Calculations on CsCl-type MnV with r2SCAN yield a calculated band gap of 0.00 eV.

Calculations on GeSi2P4 [P21/m] (-1.2% biaxial strain in the (100) plane) with PBEsol yield a calculated band gap of 0.00 eV.